Calculated properties

bare Cu(111) versus amorphous Si2N2O with 1.7 NH2, 3.4 OH and 3.4 NH per nm², initial uptake of (cyclopentadienyl)tris(dimethylamido)hafnium with no inhibitor, precursor pressure at the surface 10 Pa; transition-state theory on optB88-vdW//r2SCAN+rVV10 (no better than guessing on published processes) (remark: r2SCAN+rVV10 missed its lab check on sticking probabilities; first steps on ideal surfaces, not a film's selectivity; one patch of a glass that a learned potential made; the slab has a lower form; this approach missed its lab check on selectivity; uptake on Cu(111) may be too high); log10 of the uptake rate on Cu(111) over that on Si2N2O (150 °C): -0.1; log10 of the uptake rate on Cu(111) over that on Si2N2O (250 °C): -0.8; log10 of the uptake rate on Cu(111) over that on Si2N2O (350 °C): -1.6